First-principles data

1. SbPSSe$_{2}$ [Cm]: rVV10 calculated E$_{g}$ 0.19 eV
2. ZnLiPO$_{4}$ [I$\bar{4}$], under uniaxial strain of +1% in the [100] direction: DFT-HSE06 calculated E$_{g}$ 6.22 eV
3. Ru$_{2}$WNbTa$_{2}$ [Cmmm], P = 20 GPa: DFT-PBEsol calculated E$_{g}$ 0.00 eV
4. Pb$_{7}$Y$_{4}$Ge [Cm]: DFT-PBEsol calculated E$_{g}$ 0.00 eV
5. Al$_{4}$N$_{3}$P [P3m1], P = 9 GPa: DFT-HSE06 calculated E$_{g}$ 0.00 eV
6. SnHf$_{2}$S$_{2}$Se$_{4}$ [P3m1]: r2SCAN+rVV10 calculated E$_{g}$ 0.68 eV
7. MgSiO$_{3}$ [R3c]: DFT (LDA) calculated E$_{g}$ 5.57 eV [lab value: MgSiO3 (enstatite, Pbca): band gap 8.8 eV (300 K, normal-incidence specular reflectance)]
8. Cu$_{5}$Fe$_{4}$ [I4/mmm]: DFT-HSE06 (remark: doubtful: it relaxed to a cell whose proportions differ from the given one's by over 8%) calculated E$_{g}$ 0.00 eV